Simulation summary

Compound	Space group	System	Theory	Remark	Result
ordered Mg<sub>0.2</sub>Zn<sub>0.8</sub>S<sub>0.8</sub>Se<sub>0.2</sub>	#160	-	PET-MAD-S 1.6 (machine-learned potential)	-	C<sub>44</sub> 25.43 GPa; Poisson's ratio (Voigt–Reuss–Hill average) 0.308; v<sub>L</sub> (polycrystal) 5.242 km s⁻¹; v<sub>t</sub> (polycrystal) 2.760 km s⁻¹; Debye temperature from elastic constants 334.1 K
TaNb<sub>5</sub>O<sub>9</sub>Se<sub>3</sub>	#157	-	MACE-MPA-0 (machine-learned potential)	doubtful: it includes the strain energy of another functional's geometry	excess enthalpy over a mechanical mixture of P3m1 Ta<sub>2</sub>O<sub>3</sub>Se and P3m1 Nb<sub>2</sub>O<sub>3</sub>Se 16.18 meV/atom
NbNiSi	#216	substitutional cobalt on the nickel site, 25% Co doping	DFT-LDA	-	electronic density of states near the Fermi level (within about 0.4 eV) 0.668 states/eV per atom
ordered Hf<sub>0.5</sub>Zr<sub>0.5</sub>Se<sub>2</sub>	#166	neutral zirconium vacancy, 24-atom supercell, referenced to the pure elements	DFT (PBE)	doubtful: it includes the strain energy of another functional's geometry	E<sub>form</sub> 2.2 eV